Computed values

Compound	Theory	Calculated energy gap [eV]	experimental value
rutile-type nickel difluoride	r2SCAN meta-GGA	2.99	band gap 9.0 eV